Formula	Functional	Remark	Result
SnO2–Ga2O3–ZnO glass (51.9 mol% SnO2, 23.5 mol% Ga2O3, 24.7 mol% ZnO)	r2SCAN+rVV10	a learned potential made the glass	specific heat capacity in the harmonic approximation at 100 K 0.180 J g⁻¹ K⁻¹; specific heat capacity in the harmonic approximation at 150 K 0.268 J g⁻¹ K⁻¹; specific heat capacity in the harmonic approximation at 200 K 0.337 J g⁻¹ K⁻¹; specific heat capacity in the harmonic approximation at 250 K 0.389 J g⁻¹ K⁻¹; specific heat capacity in the harmonic approximation at 300 K 0.427 J g⁻¹ K⁻¹; specific heat capacity in the harmonic approximation at 400 K 0.476 J g⁻¹ K⁻¹
GeO2–Nb2O5–Bi2O3 glass (85.7 mol% GeO2, 10.3 mol% Nb2O5, 4 mol% Bi2O3)	r2SCAN+rVV10	a learned potential made the glass; the cells have voids	specific heat capacity in the harmonic approximation at 500 K 0.556 J g⁻¹ K⁻¹; specific heat capacity in the harmonic approximation at 600 K 0.579 J g⁻¹ K⁻¹
Hf0.46Al0.44La0.05Si0.05O1.63N0.09 glass	r2SCAN+rVV10	a learned potential made the glass	specific heat capacity in the harmonic approximation at 500 K 0.451 J g⁻¹ K⁻¹; specific heat capacity in the harmonic approximation at 600 K 0.470 J g⁻¹ K⁻¹
Si0.68B0.27Zr0.05O0.59N0.85 glass	r2SCAN+rVV10	a learned potential made the glass	specific heat capacity in the harmonic approximation at 500 K 0.962 J g⁻¹ K⁻¹; specific heat capacity in the harmonic approximation at 600 K 1.04 J g⁻¹ K⁻¹
TiO2–ZnO–BaO–Ta2O5 glass (47.1 mol% TiO2, 32.5 mol% ZnO, 15.7 mol% BaO, 4.7 mol% Ta2O5)	r2SCAN+rVV10	a learned potential made the glass	specific heat capacity in the harmonic approximation at 100 K 0.207 J g⁻¹ K⁻¹; specific heat capacity in the harmonic approximation at 150 K 0.303 J g⁻¹ K⁻¹; specific heat capacity in the harmonic approximation at 200 K 0.376 J g⁻¹ K⁻¹; specific heat capacity in the harmonic approximation at 250 K 0.431 J g⁻¹ K⁻¹; specific heat capacity in the harmonic approximation at 300 K 0.471 J g⁻¹ K⁻¹; specific heat capacity in the harmonic approximation at 400 K 0.522 J g⁻¹ K⁻¹
Ga29Ge38Se33 glass (at.%)	r2SCAN+rVV10	a learned potential made the glass	specific heat capacity in the harmonic approximation at 500 K 0.330 J g⁻¹ K⁻¹; specific heat capacity in the harmonic approximation at 600 K 0.333 J g⁻¹ K⁻¹
SiO2–Al2O3–P2O5 glass (78 mol% SiO2, 15.2 mol% Al2O3, 6.7 mol% P2O5)	r2SCAN+rVV10	a learned potential made the glass	specific heat capacity in the harmonic approximation at 500 K 0.975 J g⁻¹ K⁻¹; specific heat capacity in the harmonic approximation at 600 K 1.04 J g⁻¹ K⁻¹
amorphous Si81Al13B6 oxide	r2SCAN+rVV10	a learned potential made the glass	specific heat capacity in the harmonic approximation at 500 K 0.984 J g⁻¹ K⁻¹; specific heat capacity in the harmonic approximation at 600 K 1.05 J g⁻¹ K⁻¹
SiO2–P2O5 glass (87 mol% SiO2, 13 mol% P2O5)	r2SCAN+rVV10	a learned potential made the glass	specific heat capacity in the harmonic approximation at 500 K 0.964 J g⁻¹ K⁻¹; specific heat capacity in the harmonic approximation at 600 K 1.03 J g⁻¹ K⁻¹
As18P9Te21Se52 glass (at.%)	r2SCAN+rVV10	a learned potential made the glass	specific heat capacity in the harmonic approximation at 500 K 0.291 J g⁻¹ K⁻¹; specific heat capacity in the harmonic approximation at 600 K 0.292 J g⁻¹ K⁻¹
amorphous Si62P30Y8 oxide	r2SCAN+rVV10	a learned potential made the glass	specific heat capacity in the harmonic approximation at 500 K 0.901 J g⁻¹ K⁻¹; specific heat capacity in the harmonic approximation at 600 K 0.960 J g⁻¹ K⁻¹
Hf0.7La0.23Al0.07O0.87N0.65 glass	r2SCAN+rVV10	a learned potential made the glass	specific heat capacity in the harmonic approximation at 100 K 0.122 J g⁻¹ K⁻¹; specific heat capacity in the harmonic approximation at 150 K 0.174 J g⁻¹ K⁻¹; specific heat capacity in the harmonic approximation at 200 K 0.215 J g⁻¹ K⁻¹; specific heat capacity in the harmonic approximation at 250 K 0.245 J g⁻¹ K⁻¹; specific heat capacity in the harmonic approximation at 300 K 0.267 J g⁻¹ K⁻¹; specific heat capacity in the harmonic approximation at 400 K 0.295 J g⁻¹ K⁻¹